Simulation summary

[r²SCAN on HSE06 geometries] baddeleyite (ZrO2), Ta–Mg complex (Ta_Zr–Mg_Zr), charge -2, spin 1/2, about C1 symmetry, nucleus: Zr with 7 O at 1.98 to 2.37 Å, 3.87 Å from the atom with the most spin (remark: hardly checked against measurements for such a metal; the isotropic part is numerically unsure by about 3 MHz; the isotropic part lacks core polarization; in a test radical the isotropic part was over 25% off the all-electron value): ⁹¹Zr isotropic hyperfine coupling constant = 5.84 MHz